DFT results

ZnCr2O4 in I41/amd | DFT (LDA) | direction-averaged hole mass m_h (harmonic mean) 2.241 m₀ | largest atomic spin magnetic moment 2.561 μ_B
LuCu2Li in #225 | revPBE | DOS within ~0.2 eV of E_F 0.674 states/eV per atom | average electron speed at the Fermi level 5.443 10⁵ m/s
In3GaSe3S in #156, (0001)-plane biaxial strain: +1% | PBE+D3(BJ) | strain perpendicular to the (0001) plane -0.641 %
AlB4N4P in Cm, at 7.5 GPa | rev-vdW-DF2 | cell volume per atom 9.1 Å^3/atom
K2TaNbO6 in #99, (001)-plane biaxial strain: +2% | DFT-PBE | unit-cell parameter a 4.092 Å | cell length c 8.062 Å | density 5.512 g cm⁻³ | average nearest-neighbor distance ⟨d_NN⟩ 2.152 Å | shortest Nb nearest-neighbour distance 1.909 Å | distance from niobium to the furthest atom in its first coordination sphere 2.118 Å
LaFe3Sn2 in #191, at the lattice parameters of LaRu3Sn2 | PBE+rVV10L | DOS within ~0.2 eV of E_F 1.018 states/eV per atom | electron spin polarization in an energy window around E_F -19.12 % | largest atomic spin magnetic moment 2.433 μ_B
Na2YAuCl6 in #225, external pressure of 2 GPa | DFT-PBE | unit-cell parameter a 10.42 Å | density 3.194 g cm⁻³ | average nearest-neighbor distance ⟨d_NN⟩ 2.806 Å | shortest Cl nearest-neighbour distance 2.579 Å | distance from chlorine to the furthest atom in its first coordination sphere 2.632 Å | dilatation ΔV/V -5.917 %
MoWCo6 in P-6m2 | DFT-r2SCAN (remark: doubtful: it includes the strain energy of another functional's geometry) | enthalpy of formation 0.10 eV/atom